According to r2SCAN+rVV10, a surface Cu atom (bonded to 9 Cu, and to Cl of the adsorbate; 0.1 Å above the adsorbate-free surface's top heavy atom; one of 6 alike) beside reacted InCl3 (split into ClIn (on Cu) and 2 × Cl (on Cu)) on clean Cu(111) surface (coverage 1.14 per nm²) (remark: other products may be lower) has a length of the shortest copper–copper bond of 2.47 Å, a longest Cu-Cu bond distance of 2.60 Å and an interatomic distance of the Cu-Cl bond (substrate to adsorbate) of 2.35 Å.